Computed values

Calculations on Sn₃S₂Se₄ (space group C2/m, #12) with PET-OMat-S+D3(BJ) (machine-learned potential) yield a volume of 24.8 Å³/atom.

As measured, CaTiO3 (Pm-3m) has a = 3.81 Å (E2_1 (perovskite type), listed as cubic, diffraction). As measured, CaTiO3 (orthorhombic phase II, Pnma) has a density of 4.1 g/cm³ (298 K). Calculations on cubic CaTiO₃ with DFT-r2SCAN yield a lattice constant a of 3.852 Å, a density of 3.949 g/cm³, a mean distance to the nearest neighbour of 2.086 Å and a mean distance from Ca to its 12 nearest neighbours of 2.724 Å.

As measured, La2Zr2O7 (Fd-3m) has a shear modulus of 94.2 GPa (pyrochlore, ceramic, 298 K, fully dense value, ultrasonic pulse-echo) and a Young's modulus of 238.8 GPa (pyrochlore, ceramic, 298 K, fully dense value, ultrasonic pulse-echo). With DFT-PBEsol, we obtain for La₂Zr₂O₇ (space group Fd3̄m, #227) a shear modulus (Hill average) of 87.76 GPa, a Young's modulus (Hill average) of 224.5 GPa, an elastic constant C11 of 279.0 GPa, an elastic constant C12 of 114.5 GPa and an elastic constant C44 of 91.63 GPa.

With DFT-PBEsol, we obtain for Ba2Mn2OSe2F2 (space group I4/mmm) a magnetic moment of 1.07 μB/atom.